crystal; symmetry; system; method; remark; ΔEf [eV/atom]
InGaAl2Sb4; P1; P1 order with 54% unlike pairs; r²SCAN+D3(BJ); doubtful: it includes the strain energy of another functional's geometry; -0.20
LaYSc2O6; P4/mmm; -; MACE-MPA-0 (machine-learned potential); -; -3.35